Calculated properties

Q: What does DFT (PBEsol) give for Ni-site Ru at the [1-10] symmetric tilt Σ3 (111) grain boundary in CsCl-type NiAl (one solute atom per 0.57 nm²) (remark: not checked against measurements)?
A: The segregation energy from a substitutional site in bulk NiAl (negative if bound) (most stable site) is -0.16 eV.